Zr3Ge in #86, face: (1 1 0); r2SCAN; area fraction of {110} facets in the Wulff shape 19 %